Computed values

crystal	case	method	shortest N(adsorbate)-Zr(surface) bond length [Å]	smallest H-acceptor separation among adsorbate-donated N-H···O hydrogen bonds [Å]	largest change in N-H bond length on adsorption [Å]
NH2 adsorbed on fluorinated monoclinic ZrO2(001), with 7.5 bridging F per nm²	coverage 0.93 per nm², intact	r2SCAN+rVV10	2.35	2.21	-0.006